Within GW (G₀W₀@r²SCAN), tetragonal CuGaGeTe₄ in I4̄ (start: r²SCAN) is found to have a calculated Eg of 0.81 eV. TiCoGa in P-62m was studied in DFT (r2SCAN), where its G equals 76 GPa and its Young modulus equals 196 GPa. Within r²SCAN with independent particles and HSE06's gap, Cu2CdSiTe2S2 in Fmm2 (gap: HSE06, wavelength: 589, thickness: 500) is found to have a polarization anisotropy of the absorption onset of 0.26 eV, an absorption coefficient at 589 nm of 5.07 per μm, a maximum theoretical power conversion efficiency (PCE) of a solar absorber layer 500 nm thick of 23.2 % and a high-frequency dielectric constant ε∞ in the independent-particle approximation of 7.86. orthorhombic samarium monoaluminate was studied in hybrid DFT (HSE06) (remark: 4f levels left out), where its calculated Eg equals 6.37 eV. Within DFT (r2SCAN), the (201) surface of PtBiSb in P213 is found to have a surface energy per unit area of 0.82 J/m². tetragonal NbSiO₄ in I4₁/amd was studied in Boltzmann equation in r²SCAN, where its proportion of κL due to wave-like phonon tunnelling at 300 K (Boltzmann equation, r2SCAN) equals 2.05 % and its average frequency-normalised phonon broadening at 300 K at the r2SCAN level equals 1.1 %. hexagonal HoNiCu₄ in P6̄m2 was studied in DFT (r2SCAN), where its principal plasma energy ratio ħω_p,mid/ħω_p,max equals 0.68, its integrated solar absorptance A_sol of an optically flat surface equals 31 %, its luminous transmittance in daylight (200 nm film) equals 0.00 %, its quasi-static Q_LSPR (−ε1/ε2) at 555 nm equals 0.43, its R at 555 nm equals 60 % and its difference in reflectivity between polarization directions at a wavelength of 555 nm equals 7 points. The (110) surface of MgZn3Se4 in P-43m was studied in DFT (r2SCAN), where its surface energy per unit area equals 0.45 J/m². tetragonal Pd₄Cu in I4/mmm was studied in DFT (r2SCAN), where its density equals 11.38 g/cm3, its energy relative to competing phases equals 4 meV per atom, its atomisation energy per atom equals 4.10 eV atom⁻¹ and its total DOS at the Fermi energy equals 1.29 per eV per atom. Within anisotropic Eliashberg theory in r²SCAN, Ir2ZrSi in Cmcm is found to have an anisotropic Eliashberg Tc (r2SCAN) of 0.8 K. Within hybrid DFT (HSE06), monoclinic CuGaTeS in Cc (elements: S and Te) is found to have a lowest S–Te antisite pair formation energy of 0.20 eV. The (311̄) surface of matsubaraite (Sr₄Ti₅Si₄O₂₂) in C2/m was studied in DFT (r2SCAN), where its surface energy per unit area equals 1.20 J/m².